Calculated properties

Task: estimate the r²SCAN result for a neutral Sb vacancy (site 2 of 4) in ordered Sn0.5Ge0.5Sb2Te4 [Pm] (28-atom cell, from the pure elements) (remark: doubtful: it includes the strain energy of another functional's geometry).
Answer: defect formation energy 0.22 eV